First-principles data

Compound, Symmetry, Functional, Hole mass (harmonic mean over directions) [m_e], Largest spin moment on one atom [μB]
CrRbTe2, "C2/c, no. 15", r2SCAN, 2.417, 3.097